Q: What does r2SCAN ΔSCF on r2SCAN+rVV10 geometries give for a surface Ir atom (bonded to 9 Ir, and to N of the adsorbate; 1.2 Å below the adsorbate-free surface's top heavy atom) beside adsorbed atomic N on Ir(111), with a quarter layer of O in fcc hollows (2×2) (coverage 0.98 per nm²)?
A: The Ir 4f7/2 core-electron binding energy (CEBE) from E$_F$ on a scale anchored to one measured line is 60.57 eV, the iridium 4f7/2 core-electron binding energy shift (ΔCEBE) from the same level in the substrate is -0.24 eV, the initial-state part of BE(Ir 4f7/2) − BE(substrate Ir 4f7/2) is -0.33 eV and the final-state (screening) contribution to the Ir 4f7/2 binding energy shift from the substrate line is 0.09 eV.